{"formula": "wurtzite BeO", "sg": "P63mc", "case": "+1.6% biaxial strain in the (10-10) plane", "xc": "revPBE+D3(BJ)", "energy difference ΔE with respect to the unstrained lattice [meV atom⁻¹]": 7.661, "average in-plane stress (σ_xx + σ_yy)/2 (tensile > 0) [GPa]": 9.090}